amorphous oxide with a metal composition of In:Ga:Zn = 1:3:2, O atom (neighbours Zn at 1.83 Å (which has 3 O), Ga at 1.85 Å (4 O), In at 2.30 Å (5 O); 2.68 Å from the defect) at an O vacancy (charge +1; the missing O was bonded to 2 In and 2 Zn; nearest metals In at 1.9 Å, In at 2.3 Å, Zn at 2.3 Å, Zn at 2.4 Å and Zn at 3.4 Å) | r2SCAN meta-GGA (remark: not checked against measurements; a learned potential made the glass; this form is never the stable one in HSE06) | ¹⁷O a_iso: -119 MHz | smallest-magnitude principal value of the ¹⁷O hyperfine tensor: -112 MHz | ¹⁷O HFC tensor principal value of intermediate magnitude: -113 MHz | largest-magnitude ¹⁷O A-tensor principal component: -132 MHz